DFT results

When CuPSe (No. 31) is calculated with r2SCAN-L, the volume is 18.0 Å³/atom.
We ran HSE06 on tetragonal perovskite SRO (No. 140) (-2% axial strain in the [001] direction) and found that its net moment is 0.40 μB/atom. In the lab, unstrained SrRuO3 (orthorhombic) shows a saturation moment per atom of 0.28 μB (low temperature).
When BSi2As (I-42d) is calculated with LDA, the lowest optical phonon at the zone centre (negative if imaginary) is 146.1 cm⁻¹.
We ran GFN1-xTB (tight binding) on Ga<sub>4</sub>P<sub>2</sub>AsSb (No. 156) (+2% [1-100] uniaxial strain, lateral dimensions fixed) (remark: without LO-TO splitting) and found that its top optical phonon is 325 cm-1.
We ran PBEsol on TaWGeSi<sub>3</sub> (No. 99) and found that its lowest optical phonon at the zone centre (negative if imaginary) is 136.5 cm⁻¹, its resistivity from phonons at 300 K (in the basal plane) is 11.23 μΩ cm, its resistivity from phonons at 300 K (along c) is 39.81 μΩ cm, its electron-phonon coupling constant λ is 0.186 and its electrons' mean free path at 300 K is 14.95 nm.
We ran HSE06 on Mg<sub>3</sub>Zn<sub>3</sub>S<sub>4</sub>Se<sub>2</sub> (No. 156) and found that its calculated smallest direct gap is 2.874 eV.
When Zr2MoIn (P4/mmm) is calculated with HSE06, the elastic Debye temperature is 291.4 K.
When ScTi<sub>3</sub>Sb<sub>2</sub>P<sub>2</sub> (No. 156) is calculated with PBEsol (remark: without LO-TO splitting), the top optical phonon is 409 cm-1.